Computed values

orthorhombic ZrO2 (Pca21, No. 29) with 6.25% of its cations replaced by Al, one (001) cation plane being filled before the adjacent one is started, and 1.56% of its O sites left vacant to balance the charge, σ = 0, Zr30Al2O63 cell, lowest unconstrained +P → −P path found for 32 f.u. by HSE06 on r2SCAN+rVV10 geometries -> theoretical energy gap (at the transition state) 5.54 eV
antipolar orthorhombic (Pbca) ZrO2 with S on 1.56% of the anion sites, Zr32O63S supercell, zero stress by DFT-LDA (remark: not checked against measurements) -> theoretical energy gap (counting any defect levels) 2.96 eV
polar orthorhombic (Pca21) ZrO2 with Er on 6.25% of the cation sites and compensating vacancies on 1.56% of the O sites, (001) film at +2% biaxial strain, one quasi-random Zr30Er2O63 cell, uniform polarization reversal through the tetragonal structure by HSE06 on r2SCAN+rVV10 geometries (remark: the tetragonal structure is no minimum here, so the path may pass by others; 4f levels left out) -> theoretical energy gap (at the transition state) 5.19 eV
antipolar orthorhombic (Pbca) HfO2 with Gd on 6.25% of the cation sites and compensating vacancies on 1.56% of the O sites, clamped to the polar phase's (111) plane at -2% biaxial strain, in its own lowest orientation, one quasi-random Hf30Gd2O63 cell by DFT-LDA (remark: not checked against measurements; 4f levels left out) -> theoretical energy gap (counting any defect levels) 3.91 eV